Simulation summary

* TiH (F-43m): r2SCAN+rVV10 relative energy of the rock-salt structure -23 meV/atom
* zinc-blende LiI: r²SCAN relative energy of the rock-salt structure 22 meV/atom